Simulation summary

[DFT (r2SCAN)] ScMg5 intermetallic in Cmmm, hydrogen in an interstitial position (H_i): change in total magnetization of the cell upon insertion of one H atom = 0.00 μB
[SCAN] Sr2ZrGeO6 in I4/m, hydrogen in an interstitial position (H_i): change in total magnetization of the cell upon insertion of one H atom = 1 μB
[revTPSS] Ta3BC2 in Cmcm, hydrogen in an interstitial position (H_i): change in total magnetization of the cell upon insertion of one H atom = 0.00 μB
[MS2] CuBe5 intermetallic in F-43m, hydrogen in an interstitial position (H_i): change in total magnetization of the cell upon insertion of one H atom = 0.00 μB
[r2SCAN+rVV10] TbYSb2 in P-3m1, interstitial H (remark: 4f moments left out): change in total magnetization of the cell upon insertion of one H atom = 0.00 μB
[DFT (r2SCAN)] K6Ba2Pt15 intermetallic in R-3m, hydrogen in an interstitial position (H_i): change in total magnetization of the cell upon insertion of one H atom = 0.00 μB
[DFT (r2SCAN)] HfZr2CN2 in Immm, hydrogen in an interstitial position (H_i): change in total magnetization of the cell upon insertion of one H atom = 0.00 μB
[SCAN] ThMn2SiC in Cmcm, hydrogen in an interstitial position (H_i): change in total magnetization of the cell upon insertion of one H atom = 0.85 μB
[BEEF-vdW] Sc2NiGe6 in C2/m, interstitial H: change in total magnetization of the cell upon insertion of one H atom = 0.00 μB
[DFT (r2SCAN)] cobalt beryllium silicide (Co2BeSi) in Fm-3m, hydrogen in an interstitial position (H_i): change in total magnetization of the cell upon insertion of one H atom = 0.10 μB
[DFT (r2SCAN)] RhPd5 in P-3m1, interstitial H: change in total magnetization of the cell upon insertion of one H atom = -0.56 μB, decrease in total magnetic moment on adding one H atom = 0.56 μB
[DFT (r2SCAN)] nickel platinum silicide (NiPt3Si4) in Pmn21, hydrogen in an interstitial position (H_i): change in total magnetization of the cell upon insertion of one H atom = 0.00 μB